Computed values

gaseous AsH(tBu), name: (tert-butyl)hydridoarsenic by binary-encounter-Bethe (BEB) theory on Hartree-Fock orbitals with an ωB97M-V threshold (remark: not checked against measurements) => electron-impact TICS at 70 eV 15.0 Å², electron-impact TICS at 100 eV 14.3 Å², electron-impact TICS at 200 eV 11.1 Å², electron-impact TICS at 500 eV 6.34 Å², electron-impact TICS at 1000 eV 3.81 Å²
gaseous WMe6, name: hexamethyltungsten by binary-encounter-Bethe (BEB) theory on Hartree-Fock orbitals with an ωB97M-V threshold (remark: not checked against measurements; Hartree-Fock's electronic state may differ from DFT's) => electron-impact TICS at 70 eV 23.4 Å², electron-impact TICS at 100 eV 22.6 Å², electron-impact TICS at 200 eV 17.7 Å², electron-impact TICS at 500 eV 10.3 Å², electron-impact TICS at 1000 eV 6.23 Å²
gaseous AsMe2(SMe), name: (methanethiolato)dimethylarsine by binary-encounter-Bethe (BEB) theory on Hartree-Fock orbitals with an ωB97M-V threshold (remark: not checked against measurements) => electron-impact TICS at 70 eV 16.7 Å², electron-impact TICS at 100 eV 15.8 Å², electron-impact TICS at 200 eV 12.0 Å², electron-impact TICS at 500 eV 6.82 Å², electron-impact TICS at 1000 eV 4.08 Å²
gaseous GaI3, name: gallium triiodide by binary-encounter-Bethe (BEB) theory on Hartree-Fock orbitals with an ωB97M-V threshold (remark: not checked against measurements) => electron-impact TICS at 70 eV 17.4 Å², electron-impact TICS at 100 eV 16.0 Å², electron-impact TICS at 200 eV 11.8 Å², electron-impact TICS at 500 eV 6.67 Å², electron-impact TICS at 1000 eV 4.03 Å²
gaseous SiMe(NH2)3, name: triamino(methyl)silane by binary-encounter-Bethe (BEB) theory on Hartree-Fock orbitals with an ωB97M-V threshold (remark: not checked against measurements) => electron-impact TICS at 70 eV 13.5 Å², electron-impact TICS at 100 eV 13.2 Å², electron-impact TICS at 200 eV 10.5 Å², electron-impact TICS at 500 eV 6.21 Å², electron-impact TICS at 1000 eV 3.76 Å²
gaseous InMe2Ph, name: dimethyl(phenyl)indium by binary-encounter-Bethe (BEB) theory on Hartree-Fock orbitals with an ωB97M-V threshold (remark: not checked against measurements) => electron-impact TICS at 70 eV 22.7 Å², electron-impact TICS at 100 eV 22.1 Å², electron-impact TICS at 200 eV 17.6 Å², electron-impact TICS at 500 eV 10.4 Å², electron-impact TICS at 1000 eV 6.37 Å²
gaseous SiCpMe3, name: (cyclopentadienyl)trimethylsilane by binary-encounter-Bethe (BEB) theory on Hartree-Fock orbitals with an ωB97M-V threshold (remark: not checked against measurements) => electron-impact TICS at 70 eV 22.8 Å², electron-impact TICS at 100 eV 22.0 Å², electron-impact TICS at 200 eV 17.2 Å², electron-impact TICS at 500 eV 9.99 Å², electron-impact TICS at 1000 eV 6.02 Å²
gaseous TiCpBr3, name: tribromo(cyclopentadienyl)titanium by binary-encounter-Bethe (BEB) theory on Hartree-Fock orbitals with an ωB97M-V threshold (remark: not checked against measurements; Hartree-Fock's electronic state may differ from DFT's) => electron-impact TICS at 70 eV 24.7 Å², electron-impact TICS at 100 eV 23.6 Å², electron-impact TICS at 200 eV 18.3 Å², electron-impact TICS at 500 eV 10.6 Å², electron-impact TICS at 1000 eV 6.37 Å²
gaseous IrCl2Br, name: bromodichloroiridium by binary-encounter-Bethe (BEB) theory on Hartree-Fock orbitals with an ωB97M-V threshold (remark: not checked against measurements; Hartree-Fock's electronic state may differ from DFT's) => electron-impact TICS at 70 eV 14.2 Å², electron-impact TICS at 100 eV 13.8 Å², electron-impact TICS at 200 eV 10.9 Å², electron-impact TICS at 500 eV 6.36 Å², electron-impact TICS at 1000 eV 3.85 Å²
gaseous SnH2I2, name: dihydridodiiodotin by binary-encounter-Bethe (BEB) theory on Hartree-Fock orbitals with an ωB97M-V threshold (remark: not checked against measurements) => electron-impact TICS at 70 eV 14.7 Å², electron-impact TICS at 100 eV 13.3 Å², electron-impact TICS at 200 eV 9.55 Å², electron-impact TICS at 500 eV 5.18 Å², electron-impact TICS at 1000 eV 3.04 Å²
gaseous Ti(SiMe3)Cl3, name: trichloro(trimethylsilyl)titanium by binary-encounter-Bethe (BEB) theory on Hartree-Fock orbitals with an ωB97M-V threshold (remark: not checked against measurements; Hartree-Fock's electronic state may differ from DFT's) => electron-impact TICS at 70 eV 23.6 Å², electron-impact TICS at 100 eV 22.9 Å², electron-impact TICS at 200 eV 18.0 Å², electron-impact TICS at 500 eV 10.4 Å², electron-impact TICS at 1000 eV 6.29 Å²
gaseous CF2I2, name: difluorodiiodomethane by binary-encounter-Bethe (BEB) theory on Hartree-Fock orbitals with an ωB97M-V threshold (remark: not checked against measurements) => electron-impact TICS at 70 eV 12.6 Å², electron-impact TICS at 100 eV 12.1 Å², electron-impact TICS at 200 eV 9.51 Å², electron-impact TICS at 500 eV 5.60 Å², electron-impact TICS at 1000 eV 3.40 Å²